ScF3 (Pnma): calculated and measured properties

Density: calculated: r²SCAN 3.98 g/cm³; GGA-PBE 3.711 g/cm³; GGA-PBEsol 3.98 g/cm³; r²SCAN+rVV10 4.05 g/cm³ | experiment: 4 g/cm³ (ScF3(II), orthorhombic, X-ray density, metastable phase made at 100 kbar)